DFT results

Compound	System	Method	net upward shift of the germanium atom 92.29 fs into the trajectory [Å]	net upward shift of the germanium atom 112.6 fs into the trajectory [Å]	net upward shift of the germanium atom 136.05 fs into the trajectory [Å]	net upward shift of the germanium atom 167.85 fs into the trajectory [Å]	net upward shift of the germanium atom 199.64 fs into the trajectory [Å]
pristine (100)-oriented Si0.5Ge0.5 surface with p(2×2)-ordered asymmetric dimers	recoil ejection of Ge from the surface, kick along the outward normal to the Ge atom, which has 3 Ge-Ge and 1 Ge-Si bonds to the surface and lies 1.50 Å below the highest atom, 1.22 nm² cell at 0 K, one trajectory after a recoil of 9.73 eV	r²SCAN molecular dynamics	3.53	4.03	4.51	5.04	5.50